LiZnTiWO6 in R3 by r2SCAN+rVV10, from the Fermi surface -> average plasma frequency ωp 3.14 eV